Compound  System  Theory  Remark  Energy of the transition state relative to the neutral dangling bond alone and H2O in the gas [eV]
unsaturated Ge bond with Ge_2Si back-bonds near the SiO2/Si0.25Ge0.75(001) interface, Si0.25Ge0.75 being strain-free  0.5 Å into the Si0.25Ge0.75 from interface 2, total charge 0, reaction: Ge• + H2O → Ge-OH + H  hybrid DFT (HSE06)  one path at one site in one model; the released atom ends up bonded, not free; an end point may not be fully relaxed; more than one step, with one saddle converged; not checked against measurements  1.82